Simulation summary

Task: estimate the r2SCAN result for wurtzite AlN with B on 8.33% of the cation sites ((0001) film at +2% biaxial strain, one quasi-random Al44B4N48 cell, single domain) (remark: not checked against measurements).
Answer: stiffness coefficient C11 379 GPa, stiffness coefficient C12 111 GPa, stiffness coefficient C13 108 GPa, stiffness coefficient C33 339 GPa and stiffness coefficient C44 133 GPa

Task: estimate the r2SCAN + Boltzmann transport result for the Al-terminated (100) surface of CsCl-type NiAl with one Ti adatom per supercell (surface unit cell of area 131 Å²) (remark: this method missed its lab check on pure metals).
Answer: drift-momentum loss fraction 1 − p on electron scattering (specular = 0) 0.335, surface-scattering contribution to the resistivity–thickness product per surface, thick-film limit 3.81 μΩ cm nm, cross section for diffuse scattering per defect 41.0 Å² and increase in ρt over the clean surface, normalized to 1 defect per nm² 4.66 μΩ cm nm

Task: estimate the PBE0-D3(BJ)//ωB97X-D3(BJ) result for the gas-phase ion-pair formation e⁻ + GaI → Ga⁺ + I⁻ + e⁻ (remark: not checked against measurements).
Answer: thermochemical threshold at 0 K 6.56 eV

Task: estimate the r2SCAN+rVV10 result for cubic zinc-blende GaN with 66.7% of the cations substituted by Sc (stress-free, Sc₃₂Ga₁₆N₄₈ SQS supercell, one configuration).
Answer: a-axis lattice constant 4.740 Å